{"formula": "barium strontium cobalt nitride (BaSrCoN2)", "sg": "No. 12", "case": "temperature: 300", "xc": "HSE06 hybrid DFT", "remark": "without scattering by spins, k-mesh untested", "highest principal lattice thermal conductivity at room temperature from the Peierls–Boltzmann equation with the HSE06 hybrid functional [W m-1 K-1]": 4.09, "average lattice thermal conductivity without isotope scattering at room temperature from the Boltzmann transport equation using HSE06 [W m-1 K-1]": 3.38, "300 K lattice thermal conductivity (LTC) along a from the Peierls–Boltzmann equation using HSE06 [W m-1 K-1]": 2.64, "lattice thermal conductivity along the b axis at room temperature from the Boltzmann transport equation with HSE06 [W m-1 K-1]": 3.49, "c-axis κl at room temperature obtained by solving the BTE at the HSE06 level [W m-1 K-1]": 3.13}
{"formula": "calcium magnesium gallium nitride (CaMg2Ga2N4)", "sg": "No. 8", "xc": "HSE06 hybrid DFT", "highest principal lattice thermal conductivity at room temperature from the Peierls–Boltzmann equation with the HSE06 hybrid functional [W m-1 K-1]": 14.31}
{"formula": "Na3Mg2SbS6", "sg": "No. 12", "xc": "HSE06 hybrid DFT", "highest principal lattice thermal conductivity at room temperature from the Peierls–Boltzmann equation with the HSE06 hybrid functional [W m-1 K-1]": 2.99}
{"formula": "beryllium cadmium tin phosphide (BeCdSn2P4)", "sg": "No. 82", "xc": "HSE06 hybrid DFT", "highest principal lattice thermal conductivity at room temperature from the Peierls–Boltzmann equation with the HSE06 hybrid functional [W m-1 K-1]": 20.55}
{"formula": "lithium nickel titanium oxide (Li5Ni3Ti2O10)", "sg": "No. 2", "case": "temperature: 300", "xc": "HSE06 hybrid DFT", "remark": "without scattering by spins", "highest principal lattice thermal conductivity at room temperature from the Peierls–Boltzmann equation with the HSE06 hybrid functional [W m-1 K-1]": 5.80, "average lattice thermal conductivity without isotope scattering at room temperature from the Boltzmann transport equation using HSE06 [W m-1 K-1]": 5.37, "300 K lattice thermal conductivity (LTC) along a from the Peierls–Boltzmann equation using HSE06 [W m-1 K-1]": 5.61, "lattice thermal conductivity along the b axis at room temperature from the Boltzmann transport equation with HSE06 [W m-1 K-1]": 5.08, "c-axis κl at room temperature obtained by solving the BTE at the HSE06 level [W m-1 K-1]": 5.16}
{"formula": "wurtzite-stannite Cu2ZnGeS4", "sg": "Pmn21", "case": "temperature: 300", "xc": "HSE06 hybrid DFT", "highest principal lattice thermal conductivity at room temperature from the Peierls–Boltzmann equation with the HSE06 hybrid functional [W m-1 K-1]": 8.11, "average lattice thermal conductivity without isotope scattering at room temperature from the Boltzmann transport equation using HSE06 [W m-1 K-1]": 7.51, "4ph share of the total scattering rate of heat-carrying phonons at room temperature (HSE06 phonon BTE) [%]": 14.0, "MFP below which phonons contribute 50% of κ_lat at room temperature (HSE06, BTE) [nm]": 167.2, "300 K lattice thermal conductivity (LTC) along a from the Peierls–Boltzmann equation using HSE06 [W m-1 K-1]": 7.73, "lattice thermal conductivity along the b axis at room temperature from the Boltzmann transport equation with HSE06 [W m-1 K-1]": 6.48}
{"formula": "chalcopyrite AgAlSe2", "sg": "I-42d", "case": "temperature: 300", "xc": "HSE06 hybrid DFT", "highest principal lattice thermal conductivity at room temperature from the Peierls–Boltzmann equation with the HSE06 hybrid functional [W m-1 K-1]": 1.23, "average lattice thermal conductivity without isotope scattering at room temperature from the Boltzmann transport equation using HSE06 [W m-1 K-1]": 1.17, "4ph share of the total scattering rate of heat-carrying phonons at room temperature (HSE06 phonon BTE) [%]": 26.6, "MFP below which phonons contribute 50% of κ_lat at room temperature (HSE06, BTE) [nm]": 33.3, "300 K lattice thermal conductivity (LTC) along a from the Peierls–Boltzmann equation using HSE06 [W m-1 K-1]": 1.23, "lattice thermal conductivity along the b axis at room temperature from the Boltzmann transport equation with HSE06 [W m-1 K-1]": 1.23}
{"formula": "chalcopyrite magnesium silicon arsenide", "sg": "No. 122", "xc": "HSE06 hybrid DFT", "highest principal lattice thermal conductivity at room temperature from the Peierls–Boltzmann equation with the HSE06 hybrid functional [W m-1 K-1]": 19.98}